Simulation summary

Task: estimate the r2SCAN+rVV10 result for a free-standing (001) slab of polar orthorhombic (Pca21) HfO2 with 6 cation layers (polar axis c, 1×2 cell, with 2 × (OH⁻ added on the positive face and H⁺ added on the negative face), doped with 2 Sm for Hf and 1 O vacancy per 52 Å² cell, dopants in the outermost cation layer at the polarization's negative face) (remark: not checked against measurements).
Answer: d_min(Sm–Sm) 3.52 angstrom and distance from the O vacancy to the nearest Sm atom 2.23 angstrom